PBEsol predicts that Ga1 La4 Zn2 in R-3m has a lowest optical phonon at the zone centre (negative if imaginary) of 38.55 cm⁻¹.
PBEsol predicts that Cr8 Pt1 in I4/mmm has a lowest optical phonon at the zone centre (negative if imaginary) of 96.83 cm⁻¹.
PBEsol gives In2 Mo1 Ti3 in Cmmm a lowest optical phonon at the zone centre (negative if imaginary) of 71.99 cm⁻¹.
PBEsol gives Ag2 Be1 S4 Sn1 in I-42m a lowest optical phonon at the zone centre (negative if imaginary) of 50.42 cm⁻¹.
PET-OMat-S (machine-learned potential) predicts that Al7 Ca1 Ir2 in I4/mmm has a lowest optical phonon at the zone centre (negative if imaginary) of 71.92 cm⁻¹.
MACE-MPA-0 (machine-learned potential) predicts that Mn4FeRu3Ni4Sn4 in P-43m has a lowest optical phonon at the zone centre (negative if imaginary) of 67.98 cm⁻¹.
PBEsol gives Al5 Mn1 Pt4 in P4/mmm a lowest optical phonon at the zone centre (negative if imaginary) of 41.89 cm⁻¹.
PET-OMat-S (machine-learned potential) predicts that Mg1 Mn3 Se2 Te2 in P3m1 has a lowest optical phonon at the zone centre (negative if imaginary) of 30.08 cm⁻¹.
rVV10 predicts that C5H4N2Se2 in P21/m has a lowest optical phonon at the zone centre (negative if imaginary) of -42.23 cm⁻¹.
PBEsol gives Ge1 Mg2 O6 Zr1 in R3 a lowest optical phonon at the zone centre (negative if imaginary) of 203.4 cm⁻¹, a mean electronic relative permittivity of 4.149, a long-wavelength refractive index (mean over directions) of 2.037 and a birefringence (extraordinary less ordinary index) of -0.013.
HSE06 gives Ir4 Si1 Zn3 in I4/mmm a lowest optical phonon at the zone centre (negative if imaginary) of 93.24 cm⁻¹.
r²SCAN predicts that Cs2BaCd2Se4 in C2/m has a lowest optical phonon at the zone centre (negative if imaginary) of 35.79 cm⁻¹.
PET-OMat-S (machine-learned potential) predicts that Fe5 Ga4 Si1 in P4/mmm has a lowest optical phonon at the zone centre (negative if imaginary) of 76.61 cm⁻¹.
SevenNet-0 (machine-learned potential) gives SiGe3N4O2 in P1 a lowest optical phonon at the zone centre (negative if imaginary) of 135.8 cm⁻¹.
PET-MAD-S 1.6 (machine-learned potential) predicts that In4 Sc1 Ta2 in I4/mmm has a lowest optical phonon at the zone centre (negative if imaginary) of 69.66 cm⁻¹.
EAM (force field) gives ruthenium metal (Ru) ((0001) in-plane biaxial strain of +1.6%) a lowest optical phonon at the zone centre (negative if imaginary) of 188.8 cm⁻¹.
rVV10 gives C4H4O2 in P-1 (at p = 4 GPa) a lowest optical phonon at the zone centre (negative if imaginary) of 99.79 cm⁻¹.
LDA gives C1 Ta6 in P-31m a lowest optical phonon at the zone centre (negative if imaginary) of 21.53 cm⁻¹.
HSE06 predicts that Ba1 Cu1 O1 S1 in Pmmm has a lowest optical phonon at the zone centre (negative if imaginary) of -176.2 cm⁻¹.
AM05 predicts that Pu1 Ru1 in Pm-3m (uniaxial strain ∥ [110]: +2.4%) (remark: doubtful) has a lowest optical phonon at the zone centre (negative if imaginary) of 120.3 cm⁻¹.
MACE-MPA-0 (machine-learned potential) predicts that Ag4 In3 in I4mm (remark: doubtful: it relaxed to a cell whose proportions differ from the given one's by over 8%) has a lowest optical phonon at the zone centre (negative if imaginary) of 21.47 cm⁻¹.
r²SCAN predicts that Cl1 H1 Rb2 in P4/mmm has a lowest optical phonon at the zone centre (negative if imaginary) of 34.61 cm⁻¹.
r²SCAN gives Ni3 Pd3 Pt2 in Pmmm (remark: doubtful: the result may have an error that comes from the set-up or the analysis) a lowest optical phonon at the zone centre (negative if imaginary) of -140.1 cm⁻¹.
PET-OMAD-S (machine-learned potential) predicts that ordered Pd2Al1.5Ga1.5 in Pm (ordered Pm structure with 61% unlike-atom pairs) has a lowest optical phonon at the zone centre (negative if imaginary) of 62.94 cm⁻¹.
SevenNet-l3i5 (machine-learned potential) predicts that MgCdRh8Zn4Si2 in I4/mmm has a lowest optical phonon at the zone centre (negative if imaginary) of 52.99 cm⁻¹.
PBEsol gives Au1 P1 Pt5 in P4/mmm a lowest optical phonon at the zone centre (negative if imaginary) of 50.52 cm⁻¹.
HSE12s predicts that Ag1 Cu2 Zn1 in P4/mmm has a lowest optical phonon at the zone centre (negative if imaginary) of 113.2 cm⁻¹.
MACE-MPA-0 (machine-learned potential) predicts that Co1 Ir4 Ta3 in P4/mmm has a lowest optical phonon at the zone centre (negative if imaginary) of 44.89 cm⁻¹.
LDA predicts that BaPbCl4 in P4/mmm has a lowest optical phonon at the zone centre (negative if imaginary) of 50.86 cm⁻¹.
MACE-MPA-0 (machine-learned potential) predicts that Fe2 Ni5 Pd4 Pt1 in Pm has a lowest optical phonon at the zone centre (negative if imaginary) of 72.29 cm⁻¹.
rev-vdW-DF2 gives Zr2TiVS8 in P-3m1 a lowest optical phonon at the zone centre (negative if imaginary) of -142.3 cm⁻¹.
MEAM (force field) gives Co2 Fe9 Mn1 in P4/mmm a lowest optical phonon at the zone centre (negative if imaginary) of 92.88 cm⁻¹.